First-principles data

[DD-RSH-CAM] indium aluminum arsenide InAl3As4 in P-43m, #215, Nb substituting for In, ordered alloy (remark: less sure for a partly filled d or f shell; a charge may not be stable): charge-state transition level (2+/+) referenced to the VBM = 0.12 eV, charge-state transition level (2+/+) under the CBM = 2.14 eV, acceptor ionization energy (0/−) = 2.15 eV, charge-state transition level (0/−) under the CBM = 0.11 eV
[rev-vdW-DF2] CH3C(CH)NC(CH2)NC(CH2)CH3 adsorbed on Al/Cu-terminated η2-CuAl(001) (axes b < c < a): q_Bader(ads) = -2.16 e, work function change upon adsorption at one adsorbate per 1.48 nm² = -0.61 eV, highest harmonic vibrational frequency of the adsorbate = 3168 cm^-1
[HSE06] wurtzite AlN in P63mc, Hf on Al's site next to a vacancy of Al, charge 0, spin 1, about Cs symmetry, nucleus: Hf with 5 N at 1.95 to 2.60 Å, part of the defect, 4.3 Å from the atom with the most spin (remark: the isotropic part lacks core polarization): ¹⁷⁷Hf Fermi contact hyperfine interaction = -0.96 MHz, ¹⁷⁷Hf dipolar HFC A_dip (A∥ = A_iso + 2A_dip) = 0.26 MHz
[HSE06 on r2SCAN+rVV10 geometries] vacancy-compensated Ca-doped Pca2₁ Hf0.5Zr0.5O2, Ca on 6.25% of cation sites and vacancies on 3.12% of O sites, -2% biaxial strain relative to the polar phase's (001) plane, lowest-energy orientation for this phase, one Hf15Zr15Ca2O62 SQS cell (remark: not checked against measurements): relative energy with respect to the ferroelectric Pca2_1 film = -27.9 meV per formula unit
[PBEsol on HSE06 geometries] monoclinic zirconia in P2_1/c, #14, Pd substituting for Zr, charge +2, spin 1, about C1 symmetry, nucleus: Zr with 7 O at 2.03 to 2.33 Å, 2.33 Å from the atom with the most spin (remark: hardly checked against measurements for such a metal; a lower, rearranged state exists; the isotropic part lacks core polarization): b(⁹¹Zr) (axial hf coupling, A∥ = a + 2b) = -0.43 MHz
[r2SCAN with semicore states] amorphous oxide of In and Ga in the atomic ratio 1:5, In atom (bonded to 6 O at 2.16 to 2.25 Å), defect-free, melt-quenched sample 4 (remark: such values missed their lab check, which had only other elements; a learned potential made the glass): ¹¹⁵In NQCC (C_Q) = -134 MHz
[PBEsol] InGaZnO4 (amorphous, surface OH: 6.9 nm⁻²), band of the Si-O stretch of OH bonded to Si (mixed with the Si-O stretch of O bonded to Ga and Si; one mode per cell) at the reacting site after the step O-Si(SiCl3)Cl2* + H2O → O-Si(SiCl3)Cl(OH)* + HCl (earlier: Si2Cl6 binds at O-H and loses Cl as HCl; SiCl3 = trichlorosilyl), cell covering 1.2 square nanometres (remark: one small patch, and a learned potential made the glass; another conformer than in r2SCAN+rVV10; the product may have lower forms): average length of the stretching bonds = 1.611 Å
[r²SCAN] zinc blende silicon carbide, interstitial Zr, most stable configuration on the diffusion path (remark: a rival form or path lies close; not checked against measurements): lowest eigenvalue of the elastic dipole tensor in charge state +2, with the Fermi level at the VBM (positive for lattice expansion) = 21.7 eV, intermediate principal double-force moment of the defect (elastic dipole, positive = expansive), charge +2, Fermi level at the top of the valence band = 26.8 eV, maximum eigenvalue of the elastic dipole tensor P_ij for q = +2 and E_F = E_VBM (positive = expansive) = 33.8 eV